Calculated properties

We ran transition-state theory on optB88-vdW//r²SCAN+rVV10 on the reaction MoO2Cl2 → MoO2Cl* + Cl* at a full inhibitor layer of benzenethiol (bound by PhSH → C6H5S* + ½ H2; 2.0 per nm²), less one molecule per cell, on Mo(110) (clean surface) (surface cell area 1.54 nm², p = 10 Pa) (remark: not checked against measurements; an upper limit; with estimated vibrations) and found that its lg(r_net / s⁻¹) per site, competing pathways excluded, T = 250 °C is 4.2, its lg(r_net / s⁻¹) per site, competing pathways excluded, T = 400 °C is 4.2 and its lg(r_net / s⁻¹) per site, competing pathways excluded, T = 550 °C is 4.1.

When the reaction MoCl5 → MoCl4* + Cl* at a full inhibitor layer of C6H6 (bound by C6H6 → C6H5* + ½ H2; 2.7 per nm²) on bare W(110) (1.48 nm² cell, gas at 10 Pa) is calculated with transition-state theory on r²SCAN+rVV10 (remark: not checked against measurements; each molecule is taken to wait as the bound ion; from a constrained structure, not a true saddle; the inhibitors move aside, over an unknown barrier; the rate leaves out the wait in a deeper state, so may be far too fast; the top may be a constrained point on the way into the layer; the top may be too high; with estimated vibrations), the log10(k_−1/s⁻¹) for the reverse step at 400 °C is 2.9.